First-principles data

formula, symmetry, case, observed, method, remark, result
LiRhSe2, R-3m, -, -, HSEsol, -, calculated E_g^dir 1.800 eV; median energy of optical excitations 3.555 eV
NaIn2GaBr4, P2/m, -, -, evGW0@PBEsol, -, calculated E_g^dir 2.219 eV
InGaAsP, P-4m2, -0.75% axial strain in the [001] direction, -, r2SCAN-L, -, atomic volume 24.3 Å^3/atom
Li2PtSb, F-43m, -, -, DFT-PBEsol, -, formation energy per atom -0.68 eV atom⁻¹
HfNi2Si2, I4/mmm, -, -, DFT-HSE06, without LO-TO splitting, maximum zone-center phonon frequency (no LO-TO splitting) 501 1/cm
AlGa3N2As2, P3m1, -, -, MACE-MPA-0 (machine-learned potential), -, atomic volume 17.2 Å^3/atom
RbScF2BrCl, I4/mmm, -, -, DD-RSH-CAM, -, calculated band-gap energy 8.39 eV
Ca6HfS8, Fm-3m, -, -, DFT-PBEsol, without LO-TO splitting, maximum zone-center phonon frequency (no LO-TO splitting) 303 1/cm
YNiGa, P63/mmc, -, -, DFT-HSE06, -, atomic volume 18.6 Å^3/atom
In2AlAs3, C2221, at the lattice parameters of In2AlP3, -, DFT-PBEsol, -, calculated E_g^dir 0.977 eV
ordered Sn0.2Ge0.4Si0.4, Cm, -, -, DFT-PBEsol, -, atomic volume 23.7 Å^3/atom
Zr2ZnSi2, C2/c, -, -, DFT-PBEsol, -, atomic volume 16.4 Å^3/atom
MoTi3C4, I4/mmm, -, -, DFT-PBEsol, -, K_0 297 GPa
LiNa2BiCl6, R3, -, -, SevenNet-0+D3(BJ) (machine-learned potential), -, K_0 25 GPa
CsRb2MgI5, Immm, -, -, TASK, doubtful, directional harmonic mean hole mass ⟨1/m_h*⟩⁻¹ 1.613 m₀
BePb3STe3, R3m, -, -, DFT (LDA), without LO-TO splitting, maximum zone-center phonon frequency (no LO-TO splitting) 592 1/cm
Mg2Pb2SnS5, R3m, pressure: 4 GPa, -, DFT-HSE06, -, calculated E_g^dir 1.106 eV
TiSi2C3, I-4m2, -0.75% axial strain in the [001] direction, -, DFT (LDA), -, calculated band-gap energy 0.78 eV
SiC, Imm2, "+3% biaxial strain in the (001) plane, other dimensions held", "unstrained SiC (cubic, F-43m): smallest direct gap = 6.0 eV (300 K)", DFT-HSE06, -, calculated E_g^dir 2.425 eV
CdAlSbSe, R3m, -, -, revM11, -, calculated band-gap energy 5.35 eV
LaIrGa3, I4mm, -, -, DFT-PBEsol, -, unit-cell parameter a 4.291 Å; c-axis lattice parameter 10.54 Å; density ρ 9.243 g/cc; mean nearest-neighbour distance 2.606 Å
ordered MgAs0.5P1.5, C2, -, -, rVV10, -, atomic volume 22.6 Å^3/atom
TiAu5, Cmmm, pressure: 10 GPa, -, HSEsol, -, electronic density of states near the Fermi level (within about 0.2 eV) 0.341 states/eV per atom; spin polarisation in the vicinity of the Fermi level 7.86 %; maximum site-projected spin moment 0.863 Bohr magnetons
Cd2HgSe3, Imm2, -, -, DD-r2SCANH, -, calculated band-gap energy 1.03 eV
Be3HgTe4, P-43m, -3% (110) biaxial strain, -, DFT (LDA), -, strain energy E_s 15.59 meV atom⁻¹; mean in-plane stress σ_∥ (positive = tensile) -3.470 GPa
alpha-VIr, Cmmm, "+2.4% uniaxial strain along [010], other dimensions held", -, SG4, -, electronic density of states near the Fermi level (within about 0.2 eV) 0.745 states/eV per atom; average Fermi velocity 2.515 10⁵ m/s; strain energy E_s 9.986 meV atom⁻¹; applied uniaxial stress (σ > 0 for tension) 9.943 GPa
Pt2PdGa, P4/mmm, -, -, DFT-PBEsol, -, calculated band-gap energy 0.00 eV
Cd4MnSeTe4, R3m, -, -, DFT-PBEsol, not the ground state, atomic volume 32.1 Å^3/atom
Sr2SiO4, Fddd, -, -, MACE-MPA-0 (machine-learned potential), without LO-TO splitting, maximum zone-center phonon frequency (no LO-TO splitting) 868 1/cm
Ir4Ga3Si, P4/mmm, -, -, DFT-PBEsol, -, atomic volume 13.7 Å^3/atom
Ti4CN2O, P2/m, -, -, DFT-HSE06, -, electronic density of states near the Fermi level (within about 0.2 eV) 0.304 states/eV per atom
Zn5S2SeTe2, Cm, -, -, r2SCAN+rVV10, doubtful, directional harmonic mean hole mass ⟨1/m_h*⟩⁻¹ 0.301 m₀